DFT (r2SCAN) gives Mg₆InSn₂ (Immm) a plasma frequency ωp of 7.61 eV, a vF,rms of 11.0 ×10⁵ m/s, a product of electrical resistivity ρ and carrier mean free path λ of 10.2 ×10⁻¹⁶ Ω m², a ħω_p,min of 6.48 eV, a largest principal value of ωp of 8.31 eV and a ρ × λ (best axis) of 8.83 ×10⁻¹⁶ Ω m². r²SCAN+U gives CsCoMo₂O₈ (C2/m) a magnetic moment of 0.00 μB/atom.